Simulation summary

Q: What does optB88-vdW give for the TaCu2Al (110) surface [P4/mmm, no. 123] (8.1 Å thick) (remark: doubtful: it includes the strain energy of another functional's geometry)?
A: The surface energy is 1.99 J/m².